First-principles data

| Crystal | Case | Functional | Remark | Infrared band strength per cell for out-of-plane polarisation [km/mol] |
|---|---|---|---|---|
| α-cristobalite SiO2(101) with 4.9 single silanols per nm² | band of the O-H stretch of OH bonded to Si (one mode per cell) at the reacting site after the step O-HfI3* + NH3 → O-HfI2(NH2)* + HI (earlier: HfI4 binds at O-H and loses I as HI), 1.6 nm² cell | r²SCAN+rVV10 | not checked against measurements; the product may have lower forms | 5.7 |